| crystal | system | theory | remark | q_Bader(Sr) at the starting point of migration [e] | total magnetic moment in the initial state of migration [μB] | closest-atom distance from Sr at the starting site for migration [Å] | network deformation energy of the glass in the initial configuration of the diffusion hop [eV] |
|---|---|---|---|---|---|---|---|
| an extra Sr atom in amorphous La2O3 | charge +2, mean over cells | r2SCAN meta-GGA | a learned potential made the glass | 1.58 | 0.0 | 2.44 | -0.22 |